First-principles data

C₁₆H₁₁ClO (P1) | DFT (LDA) (remark: doubtful: it includes the strain energy of another functional's geometry) | ΔE_f -0.1 eV atom⁻¹
Sb₄N₆Se (Pnnm) | DFT (PBEsol) (remark: doubtful: it relaxed to a cell whose proportions differ from the given one's by over 8%) | ΔE_f 0.9 eV atom⁻¹